First-principles data

compound	symmetry	method	E_form [eV/atom]
ScAl2B6	Pbam	DFT (r2SCAN)	-0.4
AlCd2SbTe2	P3m1	r2SCAN+rVV10	-0.4